First-principles data

compound, space group, system, theory, remark, result
one Ni atom on free-standing pristine monolayer 1H-TaS2, -, -, RPBE on rev-vdW-DF2 geometries, not checked against measurements; assumes that the spin changes freely, "Eb for penetration through the sheet, from the landing site 2.83 eV"
methylated amorphous SiO2 with 2.8 Si-CH3/nm² and 1.4 OH/nm² (model of SiOCH), -, "reaction O-H* + WF6 → O-WF5* + HF, 1.45 nm² surface unit cell", optB88-vdW//r²SCAN+rVV10, not checked against measurements; one patch of a glass that a learned potential made; the slab may have a lower form, "reaction energy from the separated reactants to the adsorbed products -0.39 eV; reaction energy to the fully separated products, referenced to the separated reactants -0.27 eV; gaseous product desorption energy 0.13 eV"
Al(N(CH3)2)2Cp adsorbed on Al/Sc-terminated Al3Sc(111), -, -, rev-vdW-DF2, -, internal C-N bond length of the adsorbate 1.48 Å; longest C-C bond length in the adsorbate 1.47 Å; internal Al-C bond length of the adsorbate 2.11 Å
the gas-phase reaction ScCp3 → ScCp2 + Cp, -, -, a collision-limit estimate on CCSD(T)//PBE0-D3(BJ), not checked against measurements, upper bound on log10(k∞/s⁻¹) at 200 °C -13.3; upper bound on log10(k∞/s⁻¹) at 300 °C -7.3; upper bound on log10(k∞/s⁻¹) at 400 °C -3.1
gas-phase dissociation SiCl(OMe)3 → SiCl(OMe)2 + OCH3, -, -, B2GP-PLYP-D3(BJ)//ωB97X-D3(BJ), not checked against measurements, BDE at 0 K 5.23 eV
wurtzite GaN, P63mc, "Mg on Ga's site, charge -1", DFT (PBEsol), -, Mg–N distance to the 3 nearest N neighbors 2.02 Å; harmonic magnesium–nitrogen stretch constant for the 3 closest nitrogen atoms 6.6 eV/Å²; 4th shortest Mg–N interatomic distance 2.04 Å; bond-stretching force constant k between Mg and its 4th closest N atom 5.9 eV/Å²
sigma-3 [1-10] tilt boundary joining the (11 11 -4) plane of one bcc Mo grain to the (1 1 16) plane of the other, -, -, LAK + Landauer transport, the same calculation in r2SCAN missed its lab check, "RA product 0.955 fΩ m²; electron reflection coefficient R (mean), (11 11 -4) side incidence 51.5 %; electron reflection coefficient R (mean), (1 1 16) side incidence 53.8 %; conductance per area from the Landauer formula 0.5521 ×10¹⁵ S/m²"
slab of Pca2_1 ZrO2(111) in contact on both sides with the V face of short-circuited VN(111) electrodes, -, "6 cation planes thick, rock-salt VN strained to fit the film, abrupt single-domain model, polarization counted from cubic fluorite, at the interface that the polarization points toward", r²SCAN+rVV10, not checked against measurements; the electrode is strained by up to 6.5%; an electrode reconstructed; the film became distorted at an interface, N_contacts/A for O(film)–V(electrode) 17.5 per nm²; shortest distance from a film oxygen atom to an electrode vanadium atom 2.03 Å; mean contact distance between the film's oxygen and the electrode's vanadium atoms 2.15 Å; N_contacts/A for Zr(film)–V(electrode) 37.2 per nm²; shortest distance from a film zirconium atom to an electrode vanadium atom 2.68 Å; mean contact distance between the film's zirconium and the electrode's vanadium atoms 3.26 Å